Computed values

PET-OMat-S (machine-learned potential) predicts that Sn substituting for In (next to 2 As and 2 Te) in AgIn3As2Te2 (P-4m2) (1 in 12) has a substitution energy of 0.6 eV.
HSE06 hybrid DFT predicts that the (100) facet of monoclinic LiMgCl2Br (P2_1/m) (12.5 Å thick layer) has a surface energy of 0.2 J/m2.
HSE06 hybrid DFT predicts that the Bi_As defect in famatinite-type Cu3AsSe4 (substituted fraction x = 1/4) has a density of states within about 0.4 eV of the Fermi level of 0.123 states/eV per atom.
DFT (PBEsol) gives Ir substituting for V in A15 V3Pd (Pm-3n) (1 in 24) a density of states within about 0.4 eV of the Fermi level of 1.268 states/eV per atom.